DFT results

Task: estimate the r²SCAN+rVV10 result for polar orthorhombic (Pca21) ZrO2 with La on 3.12% of the cation sites and H on 1.56% of the anion sites (stress-free, one quasi-random Zr31LaO63H cell).
Answer: effective coordination number of H 2.8 and mean bond length at H sites 2.106 Å